Computed values

gaseous GeCl3(hfac), name: trichloro(hexafluoroacetylacetonato)germane | binary-encounter-Bethe (BEB) theory on G0W0 levels//ωB97X-D3(BJ) (remark: not checked against measurements) | k_ion (Maxwellian electrons, k_BT = 2 eV): 2.6e-16 m³/s | k_ion (Maxwellian electrons, k_BT = 3 eV): 2.9e-15 m³/s | k_ion (Maxwellian electrons, k_BT = 5 eV): 2.4e-14 m³/s | k_ion (Maxwellian electrons, k_BT = 10 eV): 1.6e-13 m³/s
gaseous CBr, name: bromomethylidyne radical | binary-encounter-Bethe (BEB) theory on G0W0 levels//ωB97X-D3(BJ) (remark: not checked against measurements) | k_ion (Maxwellian electrons, k_BT = 2 eV): 1.8e-16 m³/s | k_ion (Maxwellian electrons, k_BT = 3 eV): 1.4e-15 m³/s | k_ion (Maxwellian electrons, k_BT = 5 eV): 9.1e-15 m³/s | k_ion (Maxwellian electrons, k_BT = 10 eV): 4.5e-14 m³/s